Calculated properties

According to r²SCAN, SrCaCrNbO6 (Pc) has a formation energy per atom of -3.07 eV/atom.
At the a search for surface states (r2SCAN) level, ordered Ga0.75Al0.25N (Pm) shows a calculated energy depth to which empty surface states extend into the bandgap of 0.31 eV, a calculated intrusion of filled surface bands into the bulk gap of 0.18 eV and a calculated energy range of the band gap covered by surface states of 0.49 eV.
At the r²SCAN level, CeCo2As2 (I4/mmm) shows a formation energy per atom of -0.74 eV/atom.
According to r²SCAN, CoNi3Si8 (Pm-3m) has an average energy of a set of vacancies of 1.52 eV.
At the r²SCAN level, yttrium digermanate (P2_1/c) shows a formation energy per atom of -2.79 eV/atom.
According to r2SCAN+rVV10, Zn2GaPN4 (Pmn2_1) has a V/N of 10.6 Å³/atom.
At the HSE level, NaNbO2 (P6_3/mmc) shows a formation energy per atom of -2.32 eV/atom.
At the HSE level, NaAlTe2 (I-42d) shows a V/N of 34.0 Å³/atom.
According to r²SCAN, Fe2BeSi (100) (I4/mmm) has a surface energy γ of 2.06 J/m².
According to r²SCAN, CeFe6Ga6 (Immm) has a shear modulus of elasticity of 69 GPa and a Young's modulus (Y) of 171 GPa.
According to r²SCAN, Ti8In4CN3 (P-3m1) has a theoretical density of 6.41 g/cc, a formation energy ΔEcp relative to the most competing phases of 0 meV/atom, an E_coh of 5.41 eV/atom and an electronic density of states at the Fermi level N(EF) of 0.54 per eV per atom.
According to r2SCAN+rVV10, Au2SnTeS2 (Imm2) has a formation energy per atom of -0.06 eV/atom.
According to r²SCAN, Rh7Sn (Fm-3m) has a total magnetic moment per atom of 0.00 μ_B/atom.
At the r²SCAN level, SrSi6N8 (Imm2) shows an incompressibility of 162 GPa.
According to r²SCAN, Dy3Sc2S7 (C2/m) has a V/N of 21.2 Å³/atom.
According to r2SCAN+rVV10, ordered Bi2Se1.5S1.5 (Pmc2_1) has a calculated band gap of 1.38 eV.